Computed values

1. non-crystalline In–Ga–Zn oxide with [In]:[Ga]:[Zn] = 3:1:2, In atom (bonded to 6 O at 2.18 to 2.35 Å), melt-quench model no. 6, without defects: r²SCAN (remark: such values missed their lab check, which had only other elements; a learned potential made the glass) ¹¹⁵In quadrupole coupling C_Q (eQV_zz/h) 185 MHz, quadrupole asymmetry parameter η 0.63
2. amorphous InGaZnO$_4$ (a-InGaZnO$_4$), In atom (with a share of the trapped electrons; neighbours O at 2.15, 2.23, 2.31, 2.31 and 2.34 Å; nearest metal In at 2.81 Å; 2.98 Å from the defect) at interstitial H (charge -1; as a hydroxyl; nearest metals Zn at 2.2 Å, Zn at 2.3 Å, Ga at 2.4 Å, In at 2.7 Å and In at 3.0 Å): LAK on r2SCAN geometries (remark: such values missed their lab check, which had only other elements; a learned potential made the glass; it may ionize in a larger cell; metals trap two of the electrons, and in HSE06 such forms are almost never as stable as charge +1; includes a lasting rearrangement of the glass) ¹¹⁵In quadrupole coupling C_Q (eQV_zz/h) -324 MHz, quadrupole asymmetry parameter η 0.31
3. amorphous In-Zn mixed oxide with a molar In-to-Zn ratio of 1:2, In atom (bonded to 6 O; to 5 O without the defect; 2.77 Å from the defect) at interstitial H (charge -1; as a hydroxyl; nearest metals In at 2.6 Å, Zn at 2.7 Å, In at 2.8 Å, Zn at 2.8 Å and Zn at 2.9 Å): r²SCAN (remark: such values missed their lab check, which had only other elements; a learned potential made the glass; metals trap two of the electrons, and in HSE06 such forms are almost never as stable as charge +1; includes a lasting rearrangement of the glass) ¹¹⁵In quadrupole coupling C_Q (eQV_zz/h) -191 MHz, quadrupole asymmetry parameter η 0.29
4. amorphous In-Ga-Zn oxide (In:Ga:Zn = 5:1:3), In atom (bonded to 5 O; 3.22 Å from the defect) at an O vacancy holding two H (charge +2; as one H on metal and a hydroxyl; the missing O was bonded to 3 In and 1 Zn; nearest metals In at 2.1 Å, In at 2.1 Å, In at 2.6 Å, Zn at 2.7 Å and In at 3.6 Å): r²SCAN (remark: such values missed their lab check, which had only other elements; a learned potential made the glass; includes a lasting rearrangement of the glass) ¹¹⁵In quadrupole coupling C_Q (eQV_zz/h) 343 MHz, quadrupole asymmetry parameter η 0.51
5. non-crystalline In–Ga–Zn oxide with [In]:[Ga]:[Zn] = 3:2:1, In atom (bonded to 6 O at 2.08 to 2.45 Å), melt-quench model no. 1, without defects: r²SCAN (remark: such values missed their lab check, which had only other elements; a learned potential made the glass) ¹¹⁵In quadrupole coupling C_Q (eQV_zz/h) 119 MHz, quadrupole asymmetry parameter η 0.42
6. non-crystalline In–Ga–Zn oxide with [In]:[Ga]:[Zn] = 3:1:1, In atom (bonded to 5 O at 2.09 to 2.30 Å), melt-quench model no. 4, without defects: r2SCAN with semicore states (remark: such values missed their lab check, which had only other elements; a learned potential made the glass) ¹¹⁵In quadrupole coupling C_Q (eQV_zz/h) -171 MHz
7. amorphous In-Zn oxide (In:Zn = 1:3), In atom (with a share of the trapped electrons; neighbours O at 2.11, 2.12, 2.16, 2.36 and 2.44 Å; nearest metal In at 2.79 Å; 4.25 Å from the defect) at interstitial H (charge -1; as a hydroxyl; nearest metals Zn at 2.4 Å, Zn at 2.5 Å, Zn at 2.6 Å, Zn at 2.6 Å and Zn at 2.7 Å): HSE06 on r2SCAN geometries (remark: such values missed their lab check, which had only other elements; a learned potential made the glass; it may ionize in a larger cell; metals trap two of the electrons, and in HSE06 such forms are almost never as stable as charge +1) ¹¹⁵In quadrupole coupling C_Q (eQV_zz/h) -164 MHz, quadrupole asymmetry parameter η 0.12
8. non-crystalline In–Ga–Zn oxide with [In]:[Ga]:[Zn] = 2:1:3, In atom (bonded to 6 O; 2.82 Å from the defect) at interstitial H (charge +1; as a hydroxyl; nearest metals Ga at 2.4 Å, In at 2.6 Å, In at 2.7 Å, In at 2.8 Å and In at 3.1 Å): r²SCAN (remark: such values missed their lab check, which had only other elements; a learned potential made the glass) ¹¹⁵In quadrupole coupling C_Q (eQV_zz/h) 173 MHz, quadrupole asymmetry parameter η 0.59
9. non-crystalline In–Ga–Zn oxide with [In]:[Ga]:[Zn] = 2:1:1, In atom (bonded to 6 O at 2.09 to 2.58 Å), melt-quench model no. 7, without defects: LAK on r2SCAN geometries (remark: such values missed their lab check, which had only other elements; a learned potential made the glass) ¹¹⁵In quadrupole coupling C_Q (eQV_zz/h) 138 MHz
10. non-crystalline In–Ga–Zn oxide with [In]:[Ga]:[Zn] = 4:1:1, In atom (bonded to 5 O at 2.08 to 2.28 Å), melt-quench model no. 2, without defects: LAK on r2SCAN geometries (remark: such values missed their lab check, which had only other elements; a learned potential made the glass; the sign means little, as η is near 1) ¹¹⁵In quadrupole coupling C_Q (eQV_zz/h) -157 MHz
11. amorphous In$_2$O$_3$ (a-In$_2$O$_3$), In atom (bonded to 6 O; 3.47 Å from the defect) at an O vacancy holding one H (charge +1; as H on metal; the missing O was bonded to 4 In; nearest metals In at 2.0 Å, In at 2.5 Å, In at 2.6 Å, In at 3.0 Å and In at 3.7 Å): LAK on r2SCAN geometries (remark: such values missed their lab check, which had only other elements; a learned potential made the glass) ¹¹⁵In quadrupole coupling C_Q (eQV_zz/h) -170 MHz
12. non-crystalline In–Ga–Zn oxide with [In]:[Ga]:[Zn] = 1:3:2, In atom (neighbours O at 2.02, 2.08 and 2.11 Å; H at 1.82 Å; nearest metal Ga at 2.96 Å; 1.82 Å from the defect) at an O vacancy holding one H (charge +1; as H on metal; the missing O was bonded to 2 In, 1 Ga and 1 Zn; nearest metals In at 2.1 Å, In at 2.2 Å, Ga at 2.2 Å, Zn at 2.6 Å and Zn at 3.6 Å): r²SCAN (remark: such values missed their lab check, which had only other elements; a learned potential made the glass; the sign means little, as η is near 1) ¹¹⁵In quadrupole coupling C_Q (eQV_zz/h) 237 MHz, quadrupole asymmetry parameter η 0.96
13. amorphous In-Ga mixed oxide with a molar In-to-Ga ratio of 3:1, In atom (neighbours O at 2.12, 2.12, 2.13 and 2.18 Å; H at 1.80 Å; nearest metal Ga at 3.12 Å; 1.8 Å from the defect) at interstitial H (charge -1; as H on metal; nearest metals In at 1.8 Å, In at 2.0 Å, Ga at 2.8 Å, In at 3.0 Å and Ga at 3.1 Å): LAK on r2SCAN geometries (remark: such values missed their lab check, which had only other elements; a learned potential made the glass; usually not the lowest form at this charge) ¹¹⁵In quadrupole coupling C_Q (eQV_zz/h) 243 MHz, quadrupole asymmetry parameter η 0.86
14. non-crystalline In–Ga–Zn oxide with [In]:[Ga]:[Zn] = 1:1:2, In atom (bonded to 6 O; 3.62 Å from the defect) at interstitial H (charge -1; as H on metal; nearest metals Zn at 1.7 Å, Ga at 1.7 Å, Zn at 2.9 Å, Zn at 3.0 Å and In at 3.3 Å): LAK on r2SCAN geometries (remark: such values missed their lab check, which had only other elements; a learned potential made the glass; usually not the lowest form at this charge; includes a lasting rearrangement of the glass) ¹¹⁵In quadrupole coupling C_Q (eQV_zz/h) -178 MHz
15. amorphous In-Ga mixed oxide with a molar In-to-Ga ratio of 2:1, In atom (with a share of the trapped electrons; neighbours O at 2.08, 2.10 and 2.12 Å; nearest metal In at 2.90 Å; 3.64 Å from the defect) at interstitial H (charge -1; as a hydroxyl; nearest metals Ga at 2.3 Å, In at 2.6 Å, Ga at 2.7 Å, In at 3.0 Å and Ga at 3.5 Å): r²SCAN (remark: such values missed their lab check, which had only other elements; a learned potential made the glass; it may ionize in a larger cell; metals trap two of the electrons, and in HSE06 such forms are almost never as stable as charge +1; includes a lasting rearrangement of the glass) ¹¹⁵In quadrupole coupling C_Q (eQV_zz/h) 192 MHz, quadrupole asymmetry parameter η 0.33
16. non-crystalline In–Ga–Zn oxide with [In]:[Ga]:[Zn] = 2:2:1, In atom (bonded to 6 O; 2.86 Å from the defect) at interstitial H (charge +1; as a hydroxyl; nearest metals In at 2.6 Å, In at 2.8 Å, In at 2.9 Å, In at 3.0 Å and Ga at 3.1 Å): LAK on r2SCAN geometries (remark: such values missed their lab check, which had only other elements; a learned potential made the glass) ¹¹⁵In quadrupole coupling C_Q (eQV_zz/h) -238 MHz
17. amorphous In-Ga mixed oxide with a molar In-to-Ga ratio of 1:2, In atom (bonded to 5 O; to 6 O without the defect; 3.66 Å from the defect) at interstitial H (charge +1; as a hydroxyl; nearest metals Ga at 2.5 Å, In at 2.6 Å, In at 2.6 Å, In at 2.9 Å and In at 2.9 Å): HSE06 on r2SCAN geometries (remark: such values missed their lab check, which had only other elements; a learned potential made the glass; includes a lasting rearrangement of the glass) ¹¹⁵In quadrupole coupling C_Q (eQV_zz/h) -406 MHz
18. non-crystalline In–Ga–Zn oxide with [In]:[Ga]:[Zn] = 5:1:6, In atom (bonded to 6 O; to 5 O without the defect; 2.95 Å from the defect) at an O vacancy (charge +2; the missing O was bonded to 3 In and 1 Zn; nearest metals In at 2.4 Å, In at 2.5 Å, Zn at 2.7 Å, In at 2.9 Å and Zn at 3.1 Å): LAK on r2SCAN geometries (remark: such values missed their lab check, which had only other elements; a learned potential made the glass; the sign means little, as η is near 1) ¹¹⁵In quadrupole coupling C_Q (eQV_zz/h) 291 MHz
19. amorphous In-Ga mixed oxide with a molar In-to-Ga ratio of 1:1, In atom (bonded to 6 O; 2.74 Å from the defect) at interstitial H (charge +1; as a hydroxyl; nearest metals In at 2.6 Å, In at 2.7 Å, In at 2.7 Å, In at 3.0 Å and Ga at 3.0 Å): LAK on r2SCAN geometries (remark: such values missed their lab check, which had only other elements; a learned potential made the glass; includes a lasting rearrangement of the glass) ¹¹⁵In quadrupole coupling C_Q (eQV_zz/h) -179 MHz
20. amorphous In-Zn mixed oxide with a molar In-to-Zn ratio of 1:1, In atom (bonded to 6 O at 2.12 to 2.28 Å), melt-quench model no. 4, without defects: HSE06 on r2SCAN geometries (remark: such values missed their lab check, which had only other elements; a learned potential made the glass) ¹¹⁵In quadrupole coupling C_Q (eQV_zz/h) 157 MHz
21. amorphous In-Zn mixed oxide with a molar In-to-Zn ratio of 2:1, In atom (bonded to 5 O; to 6 O without the defect; 2.92 Å from the defect) at interstitial H (charge +1; as a hydroxyl; nearest metals In at 2.4 Å, In at 2.7 Å, In at 2.8 Å, In at 2.9 Å and In at 3.3 Å): r²SCAN (remark: such values missed their lab check, which had only other elements; a learned potential made the glass) ¹¹⁵In quadrupole coupling C_Q (eQV_zz/h) 180 MHz, quadrupole asymmetry parameter η 0.57
22. amorphous In-Ga-Zn oxide (In:Ga:Zn = 1:2:1), In atom (bonded to 5 O; 2.83 Å from the defect) at interstitial H (charge -1; as H on metal; nearest metals Ga at 1.5 Å, Ga at 2.7 Å, In at 2.8 Å, Ga at 3.0 Å and Ga at 3.0 Å): HSE06 on r2SCAN geometries (remark: such values missed their lab check, which had only other elements; a learned potential made the glass; usually not the lowest form at this charge; includes a lasting rearrangement of the glass) ¹¹⁵In quadrupole coupling C_Q (eQV_zz/h) -246 MHz
23. non-crystalline In–Ga–Zn oxide with [In]:[Ga]:[Zn] = 10:1:1, In atom (bonded to 6 O at 2.10 to 2.32 Å) (the higher in coupling of 2 such), melt-quench model no. 2, without defects: r2SCAN with semicore states (remark: such values missed their lab check, which had only other elements; a learned potential made the glass) ¹¹⁵In quadrupole coupling C_Q (eQV_zz/h) 150 MHz